formula, functional, result
rhombohedral KTbS2(10-11)/tetragonal SnO2(100), r²SCAN+rVV10, W_sep 0.763 J m-2; shortest interatomic distance across the interface 2.32 angstrom; interface dipole potential step ΔV -1.90 eV
P63/mmc Na3Sb(10-10) on I-42m Cu2ZnGeS4(103), r²SCAN+rVV10, W_sep 0.827 J m-2; shortest interatomic distance across the interface 2.50 angstrom; interface dipole potential step ΔV -2.18 eV
tetragonal Cu2ZnGeS4(110)/orthorhombic Ca2Ge(011), r²SCAN+rVV10, W_sep 1.68 J m-2; shortest interatomic distance across the interface 2.38 angstrom; interface dipole potential step ΔV 2.61 eV
tetragonal CuMnAs(001)/cubic ZrRh3(100), r²SCAN+rVV10, W_sep 4.75 J m-2; shortest interatomic distance across the interface 2.45 angstrom; V_CPD 0.508 eV
monoclinic Sr2Ru3O10(10-1)/tetragonal FePt(100), r²SCAN+rVV10, W_sep 3.57 J m-2; shortest interatomic distance across the interface 1.87 angstrom; V_CPD 1.79 eV
P63/mmc Zr2InN(0001) on Fm-3m Rh(111), r²SCAN+rVV10, W_sep 5.91 J m-2; shortest interatomic distance across the interface 2.49 angstrom; V_CPD -0.677 eV
trigonal CaMg2As2(0001)/chalcopyrite AgGaTe2(101), r²SCAN+rVV10, W_sep 0.644 J m-2; shortest interatomic distance across the interface 2.55 angstrom; interface dipole potential step ΔV -1.03 eV
half-Heusler ZrCoBi(110)/cubic Si(110), r²SCAN+rVV10, W_sep 2.38 J m-2; shortest interatomic distance across the interface 2.26 angstrom; interface dipole potential step ΔV -1.33 eV
C-type Tm2O3(110)/rhombohedral InSe(0001), r²SCAN+rVV10, W_sep 0.401 J m-2; shortest interatomic distance across the interface 2.87 angstrom; interface dipole potential step ΔV -0.228 eV
tetragonal SrO2(001)/monoclinic Mg3P2O8(011), r²SCAN+rVV10, W_sep 0.468 J m-2; shortest interatomic distance across the interface 1.95 angstrom; interface dipole potential step ΔV -0.878 eV
Pnma Ir3Si4(100) on P6/mmm NbAu2(10-10), r²SCAN+rVV10, W_sep 4.05 J m-2; shortest interatomic distance across the interface 2.43 angstrom; V_CPD 0.354 eV
rhombohedral NaHoS2(0001)/tetragonal CuGaSe2(101), r²SCAN+rVV10, W_sep 0.507 J m-2; shortest interatomic distance across the interface 2.27 angstrom; interface dipole potential step ΔV -2.08 eV